First-principles data

Q: What does HSE06 give for orthorhombic Ag2CeS3 (space group Cmmm)?
A: The computed min. direct gap is 0.69 eV, the computed SOC-corrected band gap is 0.59 eV and the computed minimum direct band gap with spin-orbit coupling is 0.59 eV.

Q: What does HSE06 give for GdTa4O12 (space group Pm)?
A: The computed min. direct gap is 1.57 eV and the computed SOC-corrected band gap is 1.50 eV.

Task: estimate the HSE06 result for rhombohedral AgCrTe2 (space group R3m).
Answer: computed min. direct gap 1.17 eV

Q: What does GW (G0W0 from HSE06) give for Cs2SnI6 (space group Fm-3m)?
A: The computed min. direct gap is 1.77 eV, the VBM quasiparticle weight Z is 0.77, the Z factor at the conduction band edge is 0.80, the computed SOC-corrected band gap is 1.68 eV and the computed minimum direct band gap with spin-orbit coupling is 1.68 eV.

Q: What does HSE06 give for tetragonal Br5FTl2Zr (space group I4mm)?
A: The computed min. direct gap is 3.42 eV, the computed SOC-corrected band gap is 3.29 eV and the computed minimum direct band gap with spin-orbit coupling is 3.29 eV.

Q: What does r2SCAN give for Sm2O3 (space group C2/m) (remark: 4f levels left out)?
A: The computed min. direct gap is 4.40 eV.
As measured, Sm2O3 (B-form, C2/m) has an optical gap of 5.04 eV (film, 298 K, UV absorption edge).

Task: estimate the HSE06 result for orthorhombic CuSmSrTe3 (space group Cmcm) (remark: 4f levels left out).
Answer: computed min. direct gap 1.44 eV, computed SOC-corrected band gap 0.92 eV and computed minimum direct band gap with spin-orbit coupling 1.27 eV

Q: What does HSE06 give for cubic Cl6Cs2NaYb (space group Fm-3m)?
A: The computed min. direct gap is 3.69 eV.

Q: What does r2SCAN+rVV10 give for NaCd2ScCl8 (space group P2/m)?
A: The computed min. direct gap is 3.89 eV.

Task: estimate the r2SCAN+U+rVV10 result for K4MnBr6 (space group R-3c).
Answer: computed min. direct gap 4.36 eV

Q: What does HSE06 give for Ag2Be2F7 (space group C2/m)?
A: The computed min. direct gap is 0.74 eV.

Task: estimate the HSE06 result for orthorhombic CuMnO4V (space group Cmcm).
Answer: computed min. direct gap 2.52 eV

Q: What does HSE06 give for monoclinic Br3I3Ru2 (space group Pm)?
A: The computed min. direct gap is 0.91 eV, the computed SOC-corrected band gap is 0.83 eV and the computed minimum direct band gap with spin-orbit coupling is 0.89 eV.

Task: estimate the r2SCAN+U+rVV10 result for triclinic Cl2I4MoTl2 (space group P-1).
Answer: computed min. direct gap 0.60 eV and computed SOC-corrected band gap 0.53 eV

Task: estimate the HSE06 result for hexagonal Ag2PoS6V3 (space group P-62m).
Answer: computed min. direct gap 0.77 eV and computed SOC-corrected band gap 0.74 eV

Q: What does HSE06 give for monoclinic AuBr8CsFe2 (space group C2/m)?
A: The computed min. direct gap is 2.17 eV and the computed SOC-corrected band gap is 2.05 eV.